Simulation summary

Q: What does optB88-vdW give for Bi2Ni (space group Fm-3m)?
A: The theoretical density is 10.65 g cm⁻³, the E_hull (compound itself excluded from the hull) is 69 meV/atom and the DOS at E_F is 0.44 per eV per atom.